Computed values

crystal, functional, remark, surface stress change Δτ [N/m]
Br-terminated Si-face 3C-SiC(111), VASP (PBE), counted from the hydrogen-terminated face, -10.5